At the DFT (r2SCAN) level, V4ZnInC2 in P-6m2 shows a ħω_p (intraband, unscreened) of 2.75 eV, a minimum unscreened plasma energy over polarizations of 2.43 eV, a lowest plasmon energy of 13.23 eV, a total solar absorptance of an opaque surface of 45 %, a T<sub>lum</sub> (film thickness 10 nm) of 20 % and a hyperbolic spectral bandwidth Δ(ħω) of 0.00 eV.
At the DFT (r2SCAN) level, AgZnSb in C2/m shows a ħω_p (intraband, unscreened) of 2.05 eV, a minimum unscreened plasma energy over polarizations of 1.49 eV, a lowest plasmon energy of 12.10 eV, an interband threshold energy E<sub>ib</sub> of 0.30 eV, a total solar absorptance of an opaque surface of 51 % and a T<sub>lum</sub> (film thickness 10 nm) of 19 %.
According to DFT (r2SCAN), Sr<sub>2</sub>NiZn<sub>6</sub> in No. 164 has a ħω_p (intraband, unscreened) of 4.52 eV, a minimum unscreened plasma energy over polarizations of 4.31 eV, a lowest plasmon energy of 11.13 eV, a quasi-static Q<sub>LSPR</sub> (−ε<sub>1</sub>/ε<sub>2</sub>) at 633 nm of 0.85, a total solar absorptance of an opaque surface of 28 % and a T<sub>lum</sub> (film thickness 10 nm) of 26 %.
At the DFT (r2SCAN) level, YPd<sub>7</sub>Te<sub>2</sub> in No. 139 shows a ħω_p (intraband, unscreened) of 3.47 eV, a minimum unscreened plasma energy over polarizations of 3.26 eV, a lowest plasmon energy of 11.68 eV, a quasi-static Q<sub>LSPR</sub> (−ε<sub>1</sub>/ε<sub>2</sub>) at 633 nm of 0.07, a total solar absorptance of an opaque surface of 45 % and a T<sub>lum</sub> (film thickness 10 nm) of 24 %.
At the DFT (r2SCAN) level, Mg<sub>5</sub>In<sub>4</sub>Sn in No. 123 shows a ħω_p (intraband, unscreened) of 8.84 eV, a minimum unscreened plasma energy over polarizations of 7.27 eV, a lowest plasmon energy of 11.78 eV, a quasi-static Q<sub>LSPR</sub> (−ε<sub>1</sub>/ε<sub>2</sub>) at 633 nm of 0.72, a total solar absorptance of an opaque surface of 17 % and a T<sub>lum</sub> (film thickness 10 nm) of 12 %.
According to DFT (r2SCAN), Sc<sub>4</sub>AsS<sub>2</sub> in No. 63 has a ħω_p (intraband, unscreened) of 2.25 eV, a minimum unscreened plasma energy over polarizations of 2.19 eV, a lowest plasmon energy of 18.30 eV, a quasi-static Q<sub>LSPR</sub> (−ε<sub>1</sub>/ε<sub>2</sub>) at 633 nm of 0.02, a total solar absorptance of an opaque surface of 50 % and a T<sub>lum</sub> (film thickness 10 nm) of 41 %.
According to DFT (r2SCAN), Ta<sub>2</sub>Nb<sub>2</sub>Mo<sub>3</sub> in No. 166 has a ħω_p (intraband, unscreened) of 7.29 eV, a minimum unscreened plasma energy over polarizations of 7.14 eV, a lowest plasmon energy of 10.99 eV, a quasi-static Q<sub>LSPR</sub> (−ε<sub>1</sub>/ε<sub>2</sub>) at 633 nm of 0.16, a total solar absorptance of an opaque surface of 32 % and a T<sub>lum</sub> (film thickness 10 nm) of 16 %.
According to DFT (r2SCAN), VMnCo<sub>4</sub>Si<sub>2</sub> in No. 166 has a ħω_p (intraband, unscreened) of 2.34 eV, a minimum unscreened plasma energy over polarizations of 2.17 eV, a lowest plasmon energy of 21.13 eV, a total solar absorptance of an opaque surface of 49 %, a T<sub>lum</sub> (film thickness 10 nm) of 22 % and a hyperbolic spectral bandwidth Δ(ħω) of 0.00 eV.
At the DFT (r2SCAN) level, CuAu<sub>4</sub>Zn<sub>3</sub> in No. 139 shows a ħω_p (intraband, unscreened) of 9.18 eV, a minimum unscreened plasma energy over polarizations of 9.13 eV, a quasi-static Q<sub>LSPR</sub> (−ε<sub>1</sub>/ε<sub>2</sub>) at 633 nm of 3.5, a total solar absorptance of an opaque surface of 17 %, a T<sub>lum</sub> (film thickness 10 nm) of 46 % and a hyperbolic spectral bandwidth Δ(ħω) of 0.00 eV.
According to DFT (r2SCAN), Zr2Fe3Sn in P63/mmc has a ħω_p (intraband, unscreened) of 2.70 eV, a minimum unscreened plasma energy over polarizations of 2.55 eV, a lowest plasmon energy of 16.80 eV, a quasi-static Q<sub>LSPR</sub> (−ε<sub>1</sub>/ε<sub>2</sub>) at 633 nm of 0.16, a total solar absorptance of an opaque surface of 42 % and a T<sub>lum</sub> (film thickness 10 nm) of 23 %.
According to DFT (r2SCAN), CaPt<sub>2</sub>Zn<sub>5</sub> in No. 71 has a ħω_p (intraband, unscreened) of 5.84 eV, a minimum unscreened plasma energy over polarizations of 5.72 eV, a lowest plasmon energy of 11.03 eV, a quasi-static Q<sub>LSPR</sub> (−ε<sub>1</sub>/ε<sub>2</sub>) at 633 nm of 0.77, a total solar absorptance of an opaque surface of 26 % and a T<sub>lum</sub> (film thickness 10 nm) of 26 %.
At the DFT (r2SCAN) level, Sr<sub>4</sub>Pt<sub>3</sub>Cu in No. 25 shows a ħω_p (intraband, unscreened) of 3.21 eV, a minimum unscreened plasma energy over polarizations of 2.50 eV, a lowest plasmon energy of 6.73 eV, a total solar absorptance of an opaque surface of 55 %, a T<sub>lum</sub> (film thickness 10 nm) of 37 % and a hyperbolic spectral bandwidth Δ(ħω) of 0.00 eV.
At the DFT (r2SCAN) level, TcO<sub>2</sub>F in No. 74 shows a ħω_p (intraband, unscreened) of 4.90 eV, a minimum unscreened plasma energy over polarizations of 3.34 eV, a lowest plasmon energy of 2.65 eV, a width of the transparent region above the plasmon frequency of 0.19 eV, a quasi-static Q<sub>LSPR</sub> (−ε<sub>1</sub>/ε<sub>2</sub>) at 633 nm of 1.2 and a total solar absorptance of an opaque surface of 39 %.
According to DFT (r2SCAN), Ca<sub>3</sub>Au<sub>9</sub>In<sub>2</sub> in No. 71 has a ħω_p (intraband, unscreened) of 4.72 eV, a minimum unscreened plasma energy over polarizations of 4.34 eV, a quasi-static Q<sub>LSPR</sub> (−ε<sub>1</sub>/ε<sub>2</sub>) at 633 nm of 1.1, a total solar absorptance of an opaque surface of 28 %, a T<sub>lum</sub> (film thickness 10 nm) of 33 % and a hyperbolic spectral bandwidth Δ(ħω) of 0.00 eV.
According to DFT (r2SCAN), MgAg<sub>2</sub>Ga<sub>2</sub> in No. 166 has a ħω_p (intraband, unscreened) of 7.63 eV, a minimum unscreened plasma energy over polarizations of 7.02 eV, a lowest plasmon energy of 11.68 eV, a quasi-static Q<sub>LSPR</sub> (−ε<sub>1</sub>/ε<sub>2</sub>) at 633 nm of 0.47, a total solar absorptance of an opaque surface of 25 % and a T<sub>lum</sub> (film thickness 10 nm) of 14 %.
At the DFT (r2SCAN) level, HfIrCuIn in No. 216 shows a ħω_p (intraband, unscreened) of 4.61 eV, a lowest plasmon energy of 13.83 eV, a total solar absorptance of an opaque surface of 50 %, a T<sub>lum</sub> (film thickness 10 nm) of 37 % and an absorptive part ε<sub>2</sub> of the interband dielectric function averaged from 800 to 2500 nm of 13.
According to DFT (r2SCAN), ZrIrGa<sub>4</sub> in No. 63 has a ħω_p (intraband, unscreened) of 3.88 eV, a minimum unscreened plasma energy over polarizations of 2.86 eV, a lowest plasmon energy of 16.67 eV, a total solar absorptance of an opaque surface of 40 %, a T<sub>lum</sub> (film thickness 10 nm) of 17 % and a hyperbolic spectral bandwidth Δ(ħω) of 0.00 eV.
At the DFT (r2SCAN) level, La<sub>3</sub>MgAl<sub>2</sub> in No. 164 shows a ħω_p (intraband, unscreened) of 2.03 eV, a minimum unscreened plasma energy over polarizations of 1.82 eV, a lowest plasmon energy of 5.01 eV, a quasi-static Q<sub>LSPR</sub> (−ε<sub>1</sub>/ε<sub>2</sub>) at 633 nm of 0.03, a total solar absorptance of an opaque surface of 40 % and a T<sub>lum</sub> (film thickness 10 nm) of 17 %.
At the DFT (r2SCAN) level, TmHg in No. 221 shows a ħω_p (intraband, unscreened) of 5.25 eV, a lowest plasmon energy of 7.53 eV, a total solar absorptance of an opaque surface of 44 %, a T<sub>lum</sub> (film thickness 10 nm) of 26 % and an absorptive part ε<sub>2</sub> of the interband dielectric function averaged from 800 to 2500 nm of 14.
At the DFT (r2SCAN) level, LiSnS<sub>2</sub> in No. 166 shows a ħω_p (intraband, unscreened) of 3.54 eV, a minimum unscreened plasma energy over polarizations of 3.23 eV, a lowest plasmon energy of 1.24 eV, an interband threshold energy E<sub>ib</sub> of 2.20 eV, a width of the transparent region above the plasmon frequency of 0.97 eV and a total solar absorptance of an opaque surface of 66 %.
According to DFT (r2SCAN), Sc<sub>4</sub>CPS<sub>2</sub> in No. 10 has a ħω_p (intraband, unscreened) of 3.86 eV, a minimum unscreened plasma energy over polarizations of 3.60 eV, a lowest plasmon energy of 1.20 eV, a width of the transparent region above the plasmon frequency of 0.32 eV, a total solar absorptance of an opaque surface of 62 % and a T<sub>lum</sub> (film thickness 10 nm) of 40 %.
At the DFT (r2SCAN) level, HfNbMo<sub>4</sub> in No. 216 shows a ħω_p (intraband, unscreened) of 4.70 eV, a lowest plasmon energy of 20.68 eV, a total solar absorptance of an opaque surface of 37 %, a T<sub>lum</sub> (film thickness 10 nm) of 10 % and an absorptive part ε<sub>2</sub> of the interband dielectric function averaged from 800 to 2500 nm of 35.
At the DFT (r2SCAN) level, Y<sub>6</sub>MgNi<sub>2</sub> in No. 71 shows a ħω_p (intraband, unscreened) of 1.59 eV, a minimum unscreened plasma energy over polarizations of 1.50 eV, a lowest plasmon energy of 12.23 eV, a quasi-static Q<sub>LSPR</sub> (−ε<sub>1</sub>/ε<sub>2</sub>) at 633 nm of 0.27, a total solar absorptance of an opaque surface of 42 % and a T<sub>lum</sub> (film thickness 10 nm) of 30 %.
According to DFT (r2SCAN), NdGa in Cmcm has a ħω_p (intraband, unscreened) of 2.97 eV, a minimum unscreened plasma energy over polarizations of 2.63 eV, a lowest plasmon energy of 12.86 eV, a total solar absorptance of an opaque surface of 52 %, a T<sub>lum</sub> (film thickness 10 nm) of 34 % and a hyperbolic spectral bandwidth Δ(ħω) of 0.00 eV.